Simulation summary

At the DFT (LDA) level, ScLuO₃ (space group R-3c) shows a calculated E_gap of 2.9 eV.
At the r2SCAN+D3(BJ) level, SbAs5S3Se6 (space group Cm) shows a unit-cell parameter a of 6.659 Å, a unit-cell edge length b of 11.23 Å, a lattice parameter c of 9.674 Å, a density ρ of 5.027 g/cc, a nearest-neighbor distance averaged over all atoms of 2.462 Å and a β angle of the conventional unit cell of 103.1 deg.